YbMgSn intermetallic in P6₃mc, #186 was studied in r²SCAN, where its net magnetic moment equals 0.00 μB/atom. the tin sulfide SnS in Pmn2₁, #31 was studied in r2SCAN+rVV10, where its net magnetic moment equals 0.00 μB/atom. the barium strontium telluride Ba₂SrTe₄ in C2/m, #12 was studied in r2SCAN+rVV10, where its net magnetic moment equals 0.00 μB/atom. NaAu₂Ga₂ intermetallic in C2/m, #12 was studied in r²SCAN, where its net magnetic moment equals 0.00 μB/atom. RhO(OH) in Pmn21 was studied in GGA-PBEsol, where its net magnetic moment equals 0.00 μB/atom. Li₃SbO₄ in P2/c, #13 was studied in GGA-PBE, where its net magnetic moment equals 0.00 μB/atom. Within GGA-PBE, Na8Ta2O9 in P-1 is found to have a net magnetic moment of 0.00 μB/atom. Within HSE, the rubidium sodium beryllium fluoride Rb₃NaBe₂F₈ in P3̄m1, #164 is found to have a net magnetic moment of 0.00 μB/atom. TlCdBr3 in Pnma was studied in HSEsol, where its net magnetic moment equals 0.00 μB/atom. Within r2SCAN+U, the manganese oxide Mn₅O₈ in R3̄m, #166 is found to have a net magnetic moment of 0.00 μB/atom. the rubidium iron chloride RbFeCl₃ in C2/c, #15 was studied in r2SCAN+U, where its net magnetic moment equals 0.00 μB/atom. Within r²SCAN, LaPt2O4 in I41/a is found to have a net magnetic moment of 0.00 μB/atom. Within r2SCAN+rVV10, HfWS in P4/nmm is found to have a net magnetic moment of 0.00 μB/atom. the barium yttrium oxide BaY₂O₄ in Fd3̄m, #227 was studied in r²SCAN, where its net magnetic moment equals 0.00 μB/atom. Within r²SCAN, the manganese indium aluminum sulfide MnInAlS₄ in I4̄, #82 is found to have a net magnetic moment of 0.00 μB/atom. Within r2SCAN+D4, SiH₂Se in P2₁/c, #14 is found to have a net magnetic moment of 0.00 μB/atom. Within HSEsol, NaBeP in P63/mmc is found to have a net magnetic moment of 0.00 μB/atom. Na₂FeTeO₆ in P3̄1c, #163 was studied in r2SCAN+U (remark: the magnetic order is undecided), where its net magnetic moment equals 0.20 μB/atom. Within r²SCAN, Hf₆Pd₇Al₁₆ intermetallic in Fm3̄m, #225 is found to have a net magnetic moment of 0.00 μB/atom. SbPO₃F₄ in P3m1, #156 was studied in r2SCAN+D4, where its net magnetic moment equals 0.00 μB/atom. Within r²SCAN, CoNi₅Ir intermetallic in Cmcm, #63 is found to have a net magnetic moment of 0.91 μB/atom. Within r²SCAN, EuAuAl intermetallic in Pnma, #62 is found to have a net magnetic moment of 2.37 μB/atom. Within r²SCAN, Gd₂InSn intermetallic in I4/mmm, #139 is found to have a net magnetic moment of 0.00 μB/atom. antifluorite K₂O was studied in r²SCAN, where its net magnetic moment equals 0.00 μB/atom. the lithium copper vanadium sulfide Li₂CuVS₄ in I4̄, #82 was studied in r2SCAN+rVV10, where its net magnetic moment equals 0.00 μB/atom. Within r²SCAN, Ir₂BeAl intermetallic in P4/mmm, #123 is found to have a net magnetic moment of 0.00 μB/atom. Within r²SCAN, K2CrCl4 in I4/mmm is found to have a net magnetic moment of 0.57 μB/atom. Within GGA-PBE, CaCO₃ in P2₁/m, #11 is found to have a net magnetic moment of 0.00 μB/atom. cubic Ag₂O was studied in r²SCAN, where its net magnetic moment equals 0.00 μB/atom. the magnesium zinc manganese telluride MgZn₂MnTe₄ in I4̄2m, #121 was studied in r2SCAN+rVV10, where its net magnetic moment equals 0.00 μB/atom. Within r2SCAN+U, CdZn2V6O12 in I-4 is found to have a net magnetic moment of 0.00 μB/atom. Ag(BF₄)F in P4/n, #85 was studied in GGA-PBE, where its net magnetic moment equals 0.00 μB/atom.